a-InGaZnO4, O atom (bonded to 2 In, 1 Ga and 1 Zn; 2.96 Å from the defect) at an O vacancy (charge +2; the missing O was bonded to 3 In; nearest metals In at 2.1 Å, In at 2.2 Å, In at 2.2 Å, Zn at 3.0 Å and In at 3.2 Å); r²SCAN (remark: such values missed their lab check; a learned potential made the glass); nuclear quadrupole coupling constant C_Q of ¹⁷O: 2.22 MHz; η (EFG): 0.60
Ta2C in P-3m1, Mo on Ta's site; optB86b-vdW on r²SCAN geometries (remark: not checked against measurements); heat of solution of molybdenum (references: bulk Mo and bulk Ta): 0.78 eV
Sn substituting for Ni at the (110) twin boundary in MnP-type NiSi, one solute atom per 0.68 nm²; GGA-PBEsol (remark: not checked against measurements; the fracture surfaces are metastable); Rice-Wang change in cleavage work per impurity atom (negative when embrittling), impurity left in place on cleavage: -3.72 eV
diamond cubic Si in Fd-3m, interstitial Zr, charge +2, spin 1, about C3v symmetry, nucleus: Si with 4 Si at 2.33 to 2.36 Å, 4.85 Å from the atom with the most spin, mean of 3 alike; HSE (remark: the isotropic part lacks core polarization); Si-29 contact hyperfine constant: -11.4 MHz; b(²⁹Si) (A∥ = a + 2b): -0.76 MHz
HCHO on the Al-terminated (110) surface of Al3Ta; rev-vdW-DF2; shortest C–Ta bond length between adsorbate and surface: 2.36 Å; shortest C–Al bond length between adsorbate and surface: 2.52 Å; shortest O–Al bond length between adsorbate and surface: 1.87 Å; adsorbate C–H bond length: 1.10 Å; adsorbate C–O bond length: 1.54 Å
Mo–O bond scission in aqueous MoO2(OH)-OMoO2OH, a molecular model of MoO3, by H2O with the aid of NH3, 3 extra explicit H2O, [etchant] = 1 M, hydrolysis pathway; B3LYP-D4/C-PCM (remark: this method missed its lab check; the metal has fewer neighbors than in many solids, so may react far more easily than its film; the metal may hold too few waters; ωB97M-V's barriers on metals are below measured ones; forms with a further bridge, which can be much lower, were left out); Gibbs free energy increase at 25 °C between the two points that define the ωB97M-V barrier: 48.7 kJ mol⁻¹
single oxygen solute atom on a substitutional site 2.2 Å below the (111) surface of iridium, off-site relaxation of O; r²SCAN+rVV10 on rescaled rev-vdW-DF2 geometries (remark: the same calculation in rev-vdW-DF2 missed its lab check on pure metals); formation energy of substitutional O on the Ir site relative to H2O(g) − H2(g) and Ir(s): 3.72 eV; ΔE_seg (this site minus the equivalent site at 4.4 Å depth): -0.51 eV
gaseous SiF(OH)3, name: fluorotrihydroxysilane; r²SCAN-D4//ωB97X-D3(BJ) (remark: not checked against measurements); first vertical ionization energy: 11.49 eV; adiabatic ionization energy (AIE): 10.96 eV
CCHCHCHC(ads) → CHCHCHC(ads) + C(ads) on Si-terminated Mo3Si(110); rev-vdW-DF2 (remark: the barrier may be too low, as DFT didn't follow the whole path); breaking C–C bond length in the transition state: 2.40 Å; magnitude of the TS imaginary frequency with the slab atoms held fixed: 159 cm-1; net adsorbate charge at the transition state from Bader analysis: -2.95 e; ZPE correction to E_a,fwd: -0.08 eV
(0001) face of ruthenium with 25% of its hcp hollows filled by oxygen in a 2×2 superstructure, Ru atom (in C7H9Ru; bonded to 5 C, and to O and 4 Ru of the surface) of the adsorbed product of the step Ru(EtCp)2 → Ru(EtCp)* + EtCp*, at a coverage of 0.99/nm²; r²SCAN ΔSCF on r²SCAN+rVV10 geometries (remark: not checked against measurements; the product may have lower forms; less sure for a transition metal in a compound); core-level Ru 3d5/2 binding-energy shift (relative to Ru bonded to 10 C in gaseous Ru(EtCp)2, after adding the adsorbate-free surface's work function): -0.30 eV; initial-state part of the Ru 3d5/2 shift (relative to Ru bonded to 10 C in gaseous Ru(EtCp)2, after adding the adsorbate-free surface's work function): 2.54 eV; final-state (screening) part of the Ru 3d5/2 shift (relative to Ru bonded to 10 C in gaseous Ru(EtCp)2, after adding the adsorbate-free surface's work function): -2.84 eV
gaseous GeCl3(NEtMe)⁻, doublet, anion of: trichloro(ethylmethylamino)germane; ωB97X-D3(BJ); zero-point energy: 3.110 eV
the reaction MoOCl4* + SiH3* → MoOCl3* + SiH3Cl* on Mo/Si-terminated tetragonal MoSi2(110); r²SCAN+rVV10//rev-vdW-DF2 (remark: this method puts whole depositions too far uphill); reaction energy E_rxn, non-interacting separate adsorbates: -0.69 eV
surface reaction AlCl3(a) → AlCl2(a) + Cl(a) on the Al termination of θ-CuAl2(001) in the presence of preadsorbed Cu (21.9 atoms per nm²), simulation cell of 1.46 nm² in the surface plane; rev-vdW-DF2 (remark: the layer has a lower arrangement that the search missed; the barrier may be too high, as the path starts above the reactants' lowest state; the saddle has no imaginary mode on a rigid slab; the surface itself rearranges; counts from the reactant's rearranged layer; the top may be too high, as its layer is in a higher form than the reactant's; the layer is metastable; the saddle is mainly another motion than the bond's breaking); d(Al–Cl) at the transition state for the bond being cleaved: 2.25 Å; net adsorbate charge at the transition state from Bader analysis: -0.06 e; ZPE correction to E_a,fwd: -0.01 eV
bare rutile SnO2(110), ordered monolayer of the thiol C4H10S (R-SH → RS* + H*, R = butyl, H* on a surface anion), 4.66 molecules per nm², 2 per cell; rev-vdW-DF2 (remark: this kind of calculation missed its lab check; sensitive to the slab's thickness; such tilts were far too large; the slab's gap closes, so charge may pass between its sides); average cant angle of the tails, measured from the surface normal: 20.5 deg
monoclinic ordered In0.125Al0.875N in Cm, monoclinic, Mo interstitial, ordered alloy; HSE; nearest-neighbour Mo–N distance, charge state +4: 1.77 Å; nearest-neighbour Mo–N distance, charge state +3: 2.08 Å; nearest-neighbour Mo–N distance, charge state +2: 2.10 Å; nearest-neighbour Mo–N distance, charge state +1: 2.23 Å; nearest-neighbour Mo–N distance, charge state 0: 2.24 Å
monoclinic ZrO2, Na interstitial, in the lowest-energy configuration along its migration path; GGA-PBEsol (remark: a rival form or path lies close; not checked against measurements); lowest principal elastic dipole moment at charge +1 and E_F = E_v (positive sign: defect expands the lattice): 2.1 eV; elastic dipole tensor, middle principal component, q = +1, E_F at VBM, positive if the defect expands the lattice: 10.3 eV; largest principal value of the elastic dipole tensor in charge state +1 with the Fermi level at the VBM (positive for lattice expansion): 12.9 eV